Calculated properties

Task: estimate the RPBE result for the (011) Mn13Fe3 surface [Amm2] (remark: on the MnFe side of (011), next to Fe and Mn).
Answer: barrier to splitting adsorbed N2 in RPBE 0.63 eV and energy of N2's fragments side by side in RPBE -0.87 eV